{"compound": "CsH6Li2N3", "space_group": "Cmcm", "system": "point defect Ge_N (5-fold site), substitution level 1/12", "method": "DFT (r2SCAN)", "substitution energy [eV]": 2.4}